At the rev-vdW-DF2 level, monoclinic ruthenium tetroxide (RuO$_{4}$) (space group C2/c, No. 15) (-2% biaxial strain in the (100) plane) (remark: doubtful) shows a m$_{h}$* (harmonic average over directions) of 2.554 m0. At the r²SCAN+D3(BJ) level, monoclinic C$_{2}$H$_{6}$Hg (space group P2$_{1}$/c, No. 14) (at 1 GPa) (remark: doubtful) shows a m$_{h}$* (harmonic average over directions) of 1.781 m0. According to r²SCAN, orthorhombic AgScSe$_{2}$ (space group Ama2, No. 40) has a m$_{h}$* (harmonic average over directions) of 0.730 m0. At the r²SCAN level, tetragonal Li$_{2}$CsICl$_{2}$ (space group I$\bar{4}$2m, No. 121) (remark: doubtful) shows a m$_{h}$* (harmonic average over directions) of 4.139 m0. According to MS2, tetragonal BST50 (BaSrTi$_{2}$O$_{6}$) (space group P4mm, No. 99) (remark: doubtful) has a m$_{h}$* (harmonic average over directions) of 1.177 m0. At the r²SCAN+SOC level, CaMgO2 (space group Pmmn) shows a m$_{h}$* (harmonic average over directions) of 0.975 m0. At the PBEsol level, orthorhombic TlScO$_{2}$ (space group Ima2, No. 46) shows a m$_{h}$* (harmonic average over directions) of 1.293 m0. According to HSE06, double perovskite Ba$_{2}$YSbO$_{6}$ (remark: doubtful) has a m$_{h}$* (harmonic average over directions) of 1.324 m0. At the PBEsol level, monoclinic HfZrSi$_{4}$C$_{6}$ (space group Cm, No. 8) (+2% biaxial strain in the (001) plane, other dimensions held) shows a m$_{h}$* (harmonic average over directions) of 0.912 m0 and a mean in-plane normal stress in the tension-positive convention of 8.248 GPa. At the LDA level, C12H12N2Te2 (space group P-1) shows a m$_{h}$* (harmonic average over directions) of 1.214 m0. At the PBEsol level, tetragonal BeZnTe$_{2}$ (space group I$\bar{4}$2d, No. 122) shows a m$_{h}$* (harmonic average over directions) of 0.255 m0. At the LDA level, monoclinic C$_{2}$H$_{12}$Ga$_{2}$N$_{2}$ (space group P2$_{1}$/c, No. 14) (at 4 GPa) (remark: doubtful) shows a m$_{h}$* (harmonic average over directions) of 1.613 m0.